crystal, space group, case, method, remark, formation energy [eV/atom]
Ta3WMo2, "Amm2, #38", -, DFT-PBE, doubtful: it includes the strain energy of another functional's geometry, -0.1
ordered ZnTe0.25Se0.75, "P-43m, #215", -, DFT-PBE, -, -0.6
RhCo2, "P-3m1, #164", -, DFT-PBE, -, 0.1
ordered CuInS0.5Se1.5, "C2, #5", -, revTPSS, doubtful: it includes the strain energy of another functional's geometry, -0.3
InScTe3, "Cm, #8", -, SevenNet-l3i5+D3(BJ) (machine-learned potential), -, -0.7
Lu2Zn17, "R-3m, #166", -, DFT-PBEsol, -, -0.2
ordered Sn0.5Ge0.5STe0.5Se0.5, -, 2D slab, DFT-r2SCAN, doubtful: it includes the strain energy of another functional's geometry, -0.2
ordered Sn0.5Si0.5O2, "P-421m, #113", -, RPBE, doubtful: it includes the strain energy of another functional's geometry, -1.7